Simulation summary

Task: estimate the r2SCAN+U result for K2RhPu3O12 (space group P1, no. 1).
Answer: Pu–O nearest-neighbor distance 1.90 Å, Rh–O nearest-neighbor distance 1.97 Å and K–O nearest-neighbor distance 2.68 Å

Q: What does r²SCAN give for K4Ac3PuO8 (space group R-3m, no. 166)?
A: The Pu–O nearest-neighbor distance is 2.43 Å, the Ac–O nearest-neighbor distance is 2.52 Å and the K–O nearest-neighbor distance is 2.87 Å.

Task: estimate the r²SCAN result for Ba3Pd4Sn2 (space group C2/m).
Answer: Pd–Sn nearest-neighbor distance 2.66 Å and Ba–Pd nearest-neighbor distance 3.14 Å

Task: estimate the r²SCAN result for Sc2WCo5B2 (space group P4/mbm, no. 127).
Answer: Co–B nearest-neighbor distance 2.07 Å, W–Co nearest-neighbor distance 2.54 Å and Sc–B nearest-neighbor distance 2.58 Å